{"compound": "clean (0001) surface of cobalt", "system": "WF6 adsorbed, 0.84 nm² surface unit cell", "method": "r2SCAN+rVV10", "minimum interatomic distance between W of the adsorbed molecule and Co of the substrate surface [Å]": 2.33, "minimum interatomic distance between F of the adsorbed molecule and Co of the substrate surface [Å]": 2.09, "maximum fractional increase in the molecule's W-F bond length upon adsorption [%]": 20, "net QTAIM (Bader) charge of the adsorbed species [e]": -1.30}